Computed values

Task: estimate the HLE17 result for monoclinic ordered In₂SSe₁.₅Te₀.₅ [Pm, monoclinic].
Answer: E_onset (α = 10 μm⁻¹) 2.161 eV, reflectance R at λ = 589 nm 29.41 %, optical constant n at 589 nm 3.310, imaginary refractive index (589 nm) 0.425, optical constant n at 193 nm 1.952 and imaginary refractive index (193 nm) 1.676

Q: What does r2SCAN+rVV10 give for β-SnS [Cmcm] (+1.6% uniaxial strain along [010])?
A: The E_onset (α = 10 μm⁻¹) is 1.521 eV, the reflectance R at λ = 589 nm is 48.33 %, the optical constant n at 589 nm is 5.031, the imaginary refractive index (589 nm) is 1.605, the optical constant n at 193 nm is 1.269 and the imaginary refractive index (193 nm) is 2.091.
In the lab, unstrained SnS (orthorhombic) shows a refractive index of 3.6 (single crystal, infrared, extrapolated to zero wavelength, excluding lattice and free-carrier parts, infrared reflection).

Q: What does DFT (r2SCAN) give for orthorhombic CsMg₃ZnPAs₂ [Pmm2, orthorhombic] (-1.5% biaxial strain in the (010) plane)?
A: The E_onset (α = 10 μm⁻¹) is 2.752 eV, the reflectance R at λ = 589 nm is 27.33 %, the optical constant n at 589 nm is 3.184, the imaginary refractive index (589 nm) is 0.139, the optical constant n at 193 nm is 1.202 and the imaginary refractive index (193 nm) is 2.127.

Q: What does DFT (r2SCAN) give for orthorhombic Zr₂N₂Te [Immm, orthorhombic] (+2% biaxial strain in the (001) plane)?
A: The E_onset (α = 10 μm⁻¹) is 2.536 eV, the reflectance R at λ = 589 nm is 32.26 %, the optical constant n at 589 nm is 3.626, the imaginary refractive index (589 nm) is 0.107, the optical constant n at 193 nm is 2.164 and the imaginary refractive index (193 nm) is 1.490.

Task: estimate the DFT (PBEsol) result for orthorhombic Al₂S₃ [Pna2₁, orthorhombic].
Answer: E_onset (α = 10 μm⁻¹) 3.160 eV, reflectance R at λ = 589 nm 25.05 %, optical constant n at 589 nm 3.004, imaginary refractive index (589 nm) 0.024, optical constant n at 193 nm 2.666 and imaginary refractive index (193 nm) 2.348

Q: What does TASK give for YScC3N6 [Cm]?
A: The E_onset (α = 10 μm⁻¹) is 4.065 eV, the reflectance R at λ = 589 nm is 13.98 %, the optical constant n at 589 nm is 2.194, the imaginary refractive index (589 nm) is 0.000, the optical constant n at 193 nm is 1.998 and the imaginary refractive index (193 nm) is 1.091.

Q: What does hybrid DFT (HSE06) give for tetragonal ordered Hf₀.₅Zr₀.₅GeO₄ [P4̄2m, tetragonal]?
A: The E_onset (α = 10 μm⁻¹) is 5.330 eV, the reflectance R at λ = 589 nm is 12.89 %, the imaginary refractive index (589 nm) is 0.000, the optical constant n at 193 nm is 2.502 and the imaginary refractive index (193 nm) is 0.343.

Q: What does DFT-LDA give for rhombohedral ordered Hf₀.₇₅Zr₀.₂₅Se₂ [R3̄m, rhombohedral]?
A: The E_onset (α = 10 μm⁻¹) is 1.409 eV, the reflectance R at λ = 589 nm is 55.12 %, the optical constant n at 589 nm is 2.742, the imaginary refractive index (589 nm) is 3.230, the optical constant n at 193 nm is 1.847 and the imaginary refractive index (193 nm) is 2.067.

Task: estimate the hybrid DFT (HSE06) result for BaSiF6 [R-3].
Answer: E_onset (α = 10 μm⁻¹) 10.89 eV, reflectance R at λ = 589 nm 2.547 %, optical constant n at 589 nm 1.380, imaginary refractive index (589 nm) 0.000, optical constant n at 193 nm 1.429 and imaginary refractive index (193 nm) 0.000

Task: estimate the r2SCAN+D3(BJ) result for 4H-SnS₂ [P6₃mc, hexagonal] (at 2 GPa).
Answer: E_onset (α = 10 μm⁻¹) 2.591 eV, reflectance R at λ = 589 nm 27.14 %, optical constant n at 589 nm 3.174, imaginary refractive index (589 nm) 0.035, optical constant n at 193 nm 2.482 and imaginary refractive index (193 nm) 2.455
Experiment gives SnS2 (P-3m1) at ambient pressure a refractive index of 2.16 (along c).

Task: estimate the GW (G0W0@r2SCAN) result for orthorhombic SbF₃ [Ama2, orthorhombic].
Answer: E_onset (α = 10 μm⁻¹) 7.558 eV and imaginary refractive index (589 nm) 0.000

Task: estimate the DFT (r2SCAN) result for rhombohedral CaReF₆ [R3̄, rhombohedral] (-2.4% uniaxial strain along [0001]) (remark: doubtful: it relaxed to a cell whose proportions differ from the given one's by over 8%).
Answer: E_onset (α = 10 μm⁻¹) 6.548 eV, reflectance R at λ = 589 nm 4.472 %, optical constant n at 589 nm 1.536, imaginary refractive index (589 nm) 0.000, optical constant n at 193 nm 2.076 and imaginary refractive index (193 nm) 0.043

Q: What does evGW@r2SCAN give for Ruddlesden–Popper K3Cd2F7 [I4/mmm]?
A: The E_onset (α = 10 μm⁻¹) is 10.20 eV, the reflectance R at λ = 589 nm is 2.224 %, the optical constant n at 589 nm is 1.351, the imaginary refractive index (589 nm) is 0.000, the optical constant n at 193 nm is 1.398 and the imaginary refractive index (193 nm) is 0.000.

Task: estimate the MN15 result for rhombohedral ordered Cd₀.₇₅Hg₀.₂₅S [R3m, rhombohedral] (remark: doubtful: the result may have an error that comes from the set-up or the analysis).
Answer: E_onset (α = 10 μm⁻¹) 3.078 eV

Q: What does DFT (PBEsol) give for orthorhombic Y₃GaO₆ [Cmc2₁, orthorhombic]?
A: The E_onset (α = 10 μm⁻¹) is 4.758 eV, the reflectance R at λ = 589 nm is 13.08 %, the optical constant n at 589 nm is 2.133, the imaginary refractive index (589 nm) is 0.000, the optical constant n at 193 nm is 2.611 and the imaginary refractive index (193 nm) is 0.765.

Q: What does hybrid DFT (HSE06) give for cubic Ba₂FeH₆ [Fm3̄m, cubic]?
A: The E_onset (α = 10 μm⁻¹) is 5.107 eV, the reflectance R at λ = 589 nm is 11.46 %, the optical constant n at 589 nm is 2.024, the imaginary refractive index (589 nm) is 0.000, the optical constant n at 193 nm is 2.496 and the imaginary refractive index (193 nm) is 0.951.